orthorhombic CuAlAsBr [I2$_{1}$2$_{1}$2$_{1}$] / GGA-PBE / reciprocal of the direction-averaged inverse hole effective mass: 0.732 mₑ / arithmetic mean of the Voigt and Reuss shear moduli: 13.47 GPa / Hill-averaged Young's modulus: 34.57 GPa / Poisson's ratio (Voigt–Reuss–Hill average): 0.283 / polycrystalline P-wave velocity: 3.359 km/s
monoclinic VNbS$_{4}$ [P2$_{1}$/c] / GGA-PBEsol / formation energy: -0.91 eV atom⁻¹